DFT (r2SCAN) run on K₃P (space group P6₃/mmc) finished: frequency of the lowest Γ-point optical mode (negative values denote imaginary frequencies) = 61.74 cm-1
DFT (r2SCAN) run on Cd₂SrBa₃S₆ (space group Cm) finished: frequency of the lowest Γ-point optical mode (negative values denote imaginary frequencies) = 46.76 cm-1, mean electronic dielectric constant ε_∞ = 5.119, n_∞ (orientational average) = 2.263
DFT (PBEsol) run on MgTiCuZn (space group F-43m), +1% biaxial strain in the (110) plane finished: frequency of the lowest Γ-point optical mode (negative values denote imaginary frequencies) = 118.6 cm-1
DFT (PBEsol) run on MgHgZn3S5 (space group R3m) finished: frequency of the lowest Γ-point optical mode (negative values denote imaginary frequencies) = 28.45 cm-1
DFT (PBEsol) run on Ga₃V₂Ti (space group Cmmm) finished: frequency of the lowest Γ-point optical mode (negative values denote imaginary frequencies) = 172.8 cm-1
HSE03 run on CaMgPH (space group R-3m), -1% biaxial strain in the (11-20) plane finished: frequency of the lowest Γ-point optical mode (negative values denote imaginary frequencies) = 125.4 cm-1
r2SCAN+D4 run on BiAgLi₂S₄ (space group I-42m) finished: frequency of the lowest Γ-point optical mode (negative values denote imaginary frequencies) = 50.41 cm-1
DFT (r2SCAN) run on BaGeAs₂O₈ (space group C2/m), (001)-plane biaxial strain: -0.5% finished: frequency of the lowest Γ-point optical mode (negative values denote imaginary frequencies) = 68.28 cm-1
DFT (PBEsol) run on Ga5AlN2P4 (space group P3m1), +0.8% biaxial strain in the (11-20) plane finished: frequency of the lowest Γ-point optical mode (negative values denote imaginary frequencies) = 49.65 cm-1
hybrid DFT (HSE06) run on Cr₂TaN (space group Cmmm) finished: frequency of the lowest Γ-point optical mode (negative values denote imaginary frequencies) = 130.9 cm-1
DFT (r2SCAN) run on L11 CuPt, (11-20)-plane biaxial strain: +4.5% finished: frequency of the lowest Γ-point optical mode (negative values denote imaginary frequencies) = 84.71 cm-1
BEEF-vdW run on NbV (space group Fd-3m) finished: frequency of the lowest Γ-point optical mode (negative values denote imaginary frequencies) = 180.7 cm-1